trigonal silica (SiO2) (P3121), α-quartz type, equibiaxial tensile strain in the (11-20) plane, relaxed along the plane normal | r2SCAN meta-GGA (remark: not checked against measurements; in r2SCAN an instability sets in before the peak) | theoretical strength as a fraction of the biaxial elastic modulus 0.413
amorphous HfO2 with 6.7 OH per nm², bis(ethylcyclopentadienyl)ruthenium adsorbed on a full inhibitor layer of ethanol (bound by EtOH + OH* → C2H5O* + H2O; 5.9 per nm²), less one molecule per cell,, 1.19 nm² cell, gas at 10 Pa | transition-state theory on optB88-vdW//r2SCAN+rVV10 (remark: not checked against measurements; one patch of a glass that a learned potential made; with estimated vibrations) | log₁₀ of the equilibrium fractional surface coverage of the undissociated molecule at 250 °C, reactions excluded -4.0
gaseous IrBr3, name: iridium tribromide | B2GP-PLYP-D3(BJ)//ωB97X-D3(BJ) (remark: not checked against measurements) | first vertical ionization energy 8.98 eV | vertical EA 3.13 eV
amorphous InGaZnO4 cooled from the melt at 3 K/ps, In atom (bonded to 6 O; to 5 O without the defect; 2.70 Å from the defect) at interstitial H (charge +1; as a hydroxyl; nearest metals Zn at 2.4 Å, In at 2.6 Å, In at 2.7 Å, Zn at 2.9 Å and Zn at 3.0 Å) | r2SCAN meta-GGA (remark: such values missed their lab check, which had only other elements; a learned potential made the glass; the sign means little, as η is near 1) | ¹¹⁵In C_Q -130 MHz | asymmetry parameter of the nuclear quadrupole interaction 0.92
rhombohedral yttrium oxyfluoride, Si_F | G0W0@r2SCAN + r2SCAN relaxation energies (remark: a charge may not be stable; the host's gap may be too narrow; the carriers probably lie mostly on the host's atoms; not converged with the cell's size; not checked against measurements) | (-2/-3) defect level above the top of the valence band 6.13 eV
Ca/Hf co-substituted wurtzite AlN with cation-site fractions of 16.7% Ca and 16.7% Hf, (0001) film, -1% biaxial strain, one Al32Ca8Hf8N48 SQS | r2SCAN+rVV10 | crystal volume per cation-sublattice site 23.97 Å³ | unit-cell c/a ratio 1.590 | mean wurtzite internal parameter u 0.3853 | σ∥ (mean in-plane stress, tensile positive) -2.9 GPa
amorphous Cu50Si50, melt-quenched | r2SCAN on PBEsol geometries (remark: a learned potential made the glass) | approximate Cu contribution to the projected density of states at the Fermi level 63 % | approximate Si contribution to the projected density of states at the Fermi level 37 %
cubic tungsten (W) (Im-3m), freestanding [111]-oriented nanowire, 0.47 nm in diameter,, 3 atoms/cell | PBEsol + non-self-consistent spin-orbit coupling on rescaled r2SCAN geometries (remark: functionals differ widely on its moments) | DOS at EF 1.95 states/(eV atom)
Mo(110) (clean surface), reaction C2H5S* + H2 → EtSH + H* at a full inhibitor layer of ethanethiol (bound by EtSH → C2H5S* + ½ H2; 5.9 per nm²), A = 1.54 nm² per cell | optB88-vdW//r2SCAN+rVV10 (remark: r2SCAN+rVV10 missed its lab check on layers' densities and losses; a higher saddle may lie on the way; an unconfirmed saddle) | ETS relative to the separated reactants 0.87 eV | largest barrier from any local minimum along the path 1.51 eV
gas-phase reaction TiF → Ti + F | a collision-limit estimate on ωB97M-V//PBE0-D3(BJ) (remark: not checked against measurements; a ground state's spin is unsure) | upper-limit estimate of log10(k∞ / s⁻¹) at T = 200 °C -46.4 | upper-limit estimate of log10(k∞ / s⁻¹) at T = 300 °C -35.7 | upper-limit estimate of log10(k∞ / s⁻¹) at T = 400 °C -28.1
tetragonal hafnium silicate (HfSiO4) (I41/amd), (v_O + H_i) complex, charge +1, Cs symmetry, local vibrational mode: the 2nd highest of 2, a bend or wag of H across its bond to Si, in a phonon gap | r2SCAN meta-GGA (remark: its lab check passed, but had no case like this; the H fills the vacancy) | harmonic vibrational wavenumber 786 cm^-1
the gas-phase dissociation ZnEt2(OH2) → ZnEt(OH2) + C2H5 | B2GP-PLYP-D3(BJ)//ωB97X-D3(BJ) (remark: not checked against measurements) | dissociation energy at 0 K 2.84 eV
aluminum (110) surface, bare before adsorption, with 1.1 × 10¹⁴ O atoms/cm² adsorbed, removal of one surface atom as Al(g), surface area of 0.90 nm² per cell | r2SCAN+rVV10 (remark: not checked against measurements; an upper bound) | ΔE_removal at the most favorable site found, with any ligands drawn from the surface 4.24 eV
gas-phase reaction Co(CF3)(CO)4 → Co(CF3)(CO)3 + CO | ωB97M(2)//PBE0-D3(BJ) (remark: this method missed its lab check; a ground state's spin is unsure) | BDE_298 181.2 kJ mol⁻¹
scission of surface-bound Rh(CH2CHCH2)3 into surface-bound Rh(CH2CHCH2)2 and CH2CHCH2 on Rh(111) predosed with H to 12.7 atoms/nm², in-plane cell area 1.57 nm² | harmonic transition-state theory on rev-vdW-DF2 (remark: this method missed its lab check on clean surfaces' barriers; DFT didn't follow the whole path; may be too fast, as any rise to the separated fragments isn't counted) | log10 of the forward rate constant in s⁻¹ at 200 °C 10.2 | log10 of the forward rate constant in s⁻¹ at 300 °C 10.6 | log10 of the forward rate constant in s⁻¹ at 400 °C 10.9
(0001) surface of fluorinated α-Al2O3, 15.3 F atoms/nm², ligand transfer F* + SiCl2(CH3)2 → Cl* + SiFCl(CH3)2, which hands Cl to a top Al atom (originally bonded to 3 O and 3 F), surface area of 1.37 nm² per cell | RPBE//r2SCAN+rVV10 (remark: not checked against measurements; a surface atom is also pulled from its site) | energy of the adsorbed product state with respect to the separated reactants 2.09 eV